First-principles data

Compound & System & Functional & Remark & Result \\
\hline
OH-terminated amorphous HfO2 (6.7 OH nm⁻²) & reaction O-H* + HfCl4 → O-HfCl3* + HCl at a full inhibitor layer of isopropanol (bound by iPrOH + OH* → C3H7O* + H2O; 5.0 per nm²), 1.19 nm² supercell, gas pressure 10 Pa & transition-state theory on rev-vdW-DF2//r²SCAN+rVV10 & not checked against measurements; from a constrained structure, not a true saddle; includes a rearrangement of the surface; one patch of a glass that a learned potential made; other bonds change too; with estimated vibrations & log10 of the net rate per site in s⁻¹, ignoring competing reactions (150 °C) -25.3; log10 of the net rate per site in s⁻¹, ignoring competing reactions (250 °C) -20.7; log10 of the net rate per site in s⁻¹, ignoring competing reactions (350 °C) -17.5 \\
H–Si(110) (every top-layer Si singly H-terminated) & reaction Si-H* + MoOCl4 → Si-Cl* + MoHOCl3, 1.25 nm² supercell, gas pressure 10 Pa & transition-state theory on optB88-vdW//r²SCAN+rVV10 & r2SCAN+rVV10 missed its lab check on sticking probabilities; an electron probably moves on adsorption; the path was followed in a higher electronic state; with estimated vibrations & log10 of the net rate per site in s⁻¹, ignoring competing reactions (150 °C) -8.3; log10 of the net rate per site in s⁻¹, ignoring competing reactions (250 °C) -6.8; log10 of the net rate per site in s⁻¹, ignoring competing reactions (350 °C) -5.8; log10 of the net rate per site in s⁻¹, ignoring competing reactions (450 °C) -5.0 \\
bare Cu(111) vs. hydroxylated m-ZrO2(-111), σ(μ-OH) = 4.5 nm⁻² & initial uptake of (cyclopentadienyl)trimethoxohafnium with no inhibitor, precursor partial pressure 10 Pa & transition-state theory on r²SCAN+rVV10 (no better than guessing on published processes) & this method missed its lab check on sticking probabilities; first steps on ideal surfaces, not a film's selectivity; this approach missed its lab check on selectivity; uptake on ZrO2 may be too high & log10 of the uptake rate on Cu(111) over that on ZrO2 (150 °C) -1.2 \\
clean Ru(10-10) & tetrakis(dimethylamido)hafnium adsorbed, lateral cell area: 0.92 nm² & r²SCAN+rVV10 & crowded by its periodic images; its electronic state is in doubt; r2SCAN+rVV10's magnetism here may be an artefact & shortest distance from the molecule's Hf to the surface's Ru 2.78 Å; shortest distance from the molecule's N to the surface's Ru 2.14 Å; elongation of the molecule's most stretched Hf-N bond on adsorption 11 %; net Bader charge of the adsorbed molecule 0.06 e \\
β-Si3N4(0001) with 6.0 OH and 6.0 NH per nm², carrying the product of O-H* + Ru(EtCp)(dmpd) → O-Ru(EtCp)* + Hdmpd & reaction Ru(EtCp)* + H2 → RuH* + EtCpH, lateral cell area: 1.50 nm² & rev-vdW-DF2//r²SCAN+rVV10 & not checked against measurements; the reference surface relaxed to a lower form; the slab has a lower form & reaction energy (from the separated reactants to the adsorbed products) 0.14 eV \\
W(110)-(2×1)-O (0.5 ML, threefold hollow sites) & HfCl4 adsorbed, lateral cell area: 1.13 nm² & r²SCAN+rVV10 & - & shortest distance from the molecule's Hf to the surface's W 3.17 Å \\
clean Mo(110) & MoCl5 adsorbed on a full inhibitor layer of (dimethylamino)dimethyl(octyl)silane (bound by SiMe2(nOct)(NMe2) → SiC12H28N* + ½ H2; 2.6 per nm²), lateral cell area: 1.54 nm² & transition-state theory on r²SCAN+rVV10 & not checked against measurements; each molecule is taken to wait as the bound ion; the adsorbed precursor is ionized, so this holds only at about one per cell; with estimated vibrations & Arrhenius activation energy of molecular desorption (400 °C) 2.27 eV; log10 of the prefactor of molecular desorption in s⁻¹ (400 °C) 16.8; log10 of the rate constant of molecular desorption in s⁻¹ (250 °C) -5.1; log10 of the rate constant of molecular desorption in s⁻¹ (400 °C) -0.2; log10 of the rate constant of molecular desorption in s⁻¹ (550 °C) 2.9 \\
OH-terminated amorphous Al2O3 (7.2 OH nm⁻²) & reaction O-[C4H12NSi]* + MoO2(acac)2 → O-MoO(acac)2(O[C4H12NSi])* (MoO2(acac)2 = bis(acetylacetonato)dioxomolybdenum) at a full inhibitor layer of bis(dimethylamino)dimethylsilane (bound by SiMe2(NMe2)2 + H* → SiC4H12N* + C2H7N; 1.8 per nm²), lateral cell area: 1.11 nm² & HSE06-D3(BJ)//r²SCAN+rVV10 & not checked against measurements; one patch of a glass that a learned potential made; the slab has a lower form & transition-state energy (relative to the separated reactants) 2.10 eV; reaction energy (from the separated reactants to the adsorbed products) -0.59 eV \\
amorphous SiO2 with 4.1 OH per nm² & MoO2Cl2 adsorbed on a full inhibitor layer of phenylphosphonic acid (bound by PhPO3H2 + OH* → PC6H6O3* + H2O; 3.4 per nm²), less one molecule per cell,, 1.45 nm² cell & rev-vdW-DF2//r²SCAN+rVV10 & not checked against measurements; one patch of a glass that a learned potential made; the slab has a lower form & molecular adsorption energy (negative if bound) -1.17 eV \\
Cu(100), with half a layer of Cl in fourfold hollows (c(2×2)) versus amorphous SiO2 with 4.1 OH per nm² & initial uptake of tricarbonyl(trimethylenemethane)ruthenium with no inhibitor, precursor partial pressure 10 Pa & transition-state theory on r²SCAN+rVV10 (no better than guessing on published processes) & this method missed its lab check on sticking probabilities; first steps on ideal surfaces, not a film's selectivity; one patch of a glass that a learned potential made; the reference surface relaxed to a lower form; the slab has a lower form; this approach missed its lab check on selectivity; uptake on Cl-covered Cu may be too high & log10 of the uptake rate on Cl-covered Cu over that on SiO2 (150 °C) -17.6 \\
bare TiN(100) & reaction Y(MeCp)3 → Y(MeCp)2* + MeCp* (Y(MeCp)3 = tris(methylcyclopentadienyl)yttrium) at a full inhibitor layer of butanethiol (bound by BuSH → C4H9S* + ½ H2; 5.6 per nm²), 1.78 nm² cell, gas at 10 Pa & transition-state theory on optB88-vdW//r²SCAN+rVV10 & not checked against measurements; a structure isn't fully relaxed; a surface atom is drawn up, over an unknown barrier; from a constrained structure, not a true saddle; its electronic state is in doubt; the reference layer relaxed to a lower form; with estimated vibrations & log10 of the rate constant of the reaction from the adsorbed state in s⁻¹ (250 °C) -66.8 \\
GaN(0001), with OH on three in four of the top Ga atoms and H2O on the rest & reaction O-H* + Ru(tmm)(CO)3 → O-Ru(CO)3(tmm·H)* (Ru(tmm)(CO)3 = tricarbonyl(trimethylenemethane)ruthenium), 1.05 nm² cell & ωB97M-V//r²SCAN+rVV10 & r2SCAN+rVV10 missed its lab check on barriers; other bonds change too; the polar slab has an unscreened field; the slab has a lower form & activation barrier (from the adsorbed state) 1.28 eV; transition-state energy (relative to the separated reactants) 0.75 eV \\
clean Cu(111) & reaction Hf(MeCp)2Me2 → Hf(MeCp)2Me* + Me* (Hf(MeCp)2Me2 = dimethylbis(methylcyclopentadienyl)hafnium) at a full inhibitor layer of aniline (bound by aniline → C6H6N* + ½ H2; 5.4 per nm²), 1.48 nm² supercell, gas pressure 10 Pa & transition-state theory on optB88-vdW//r²SCAN+rVV10 & not checked against measurements; a higher saddle may lie on the way; a surface atom is drawn up, over an unknown barrier; from a constrained structure, not a true saddle; the product can fall back, so it assumes a further step that takes 1 s; with estimated vibrations & log10 of the net rate per site in s⁻¹, ignoring competing reactions (150 °C) -32.1; log10 of the net rate per site in s⁻¹, ignoring competing reactions (250 °C) -28.6; log10 of the net rate per site in s⁻¹, ignoring competing reactions (350 °C) -26.3 \\
bare Rh(111) & reaction [C5H14NSi]* + Hf(NMe2)4 → NMe2* + [C5H14NSi]Hf(NMe2)3* (Hf(NMe2)4 = tetrakis(dimethylamido)hafnium) at a full inhibitor layer of (dimethylamino)trimethylsilane (bound by SiMe3(NMe2) → SiC5H14N* + ½ H2; 2.0 per nm²), 0.99 nm² cell, gas at 10 Pa & transition-state theory on rev-vdW-DF2//r²SCAN+rVV10 & not checked against measurements; from a constrained structure, not a true saddle; its electronic state is in doubt; r2SCAN+rVV10's magnetism here may be an artefact; the final products' energy is unknown; with estimated vibrations & log10 of the net rate per site in s⁻¹, ignoring competing reactions (150 °C) -43.4; log10 of the net rate per site in s⁻¹, ignoring competing reactions (250 °C) -36.5; log10 of the net rate per site in s⁻¹, ignoring competing reactions (350 °C) -31.7 \\
hydroxylated monoclinic ZrO2(-111), with 4.5 bridging OH per nm², carrying the product of Ru(acac)2(CO)2 → Ru(acac)(CO)2* + acac* & H2 adsorbed, 1.33 nm² supercell, gas pressure 10 Pa & transition-state theory on rev-vdW-DF2//r²SCAN+rVV10 & not checked against measurements; the precursor's own reaction is doubtful & log10 of the equilibrium fractional coverage by the intact molecule, ignoring reactions (250 °C) -7.5 \\
amorphous Ta2O5 with 4.7 OH/nm² after O-H* + Mo(C6H6)2 → O-Mo(C6H6)(C6H6·H)* & reaction Mo(C6H6)(C6H6·H)* + H2 → MoH(C6H6)* + C6H6·H2, lateral cell area: 1.27 nm² & r²SCAN+rVV10 & an unconfirmed saddle; one patch of a glass that a learned potential made; the slab has a lower form & Bader charge of the reacting Mo atom at the transition state 1.42 e; Bader charge of the reacting C atom at the transition state -0.05 e \\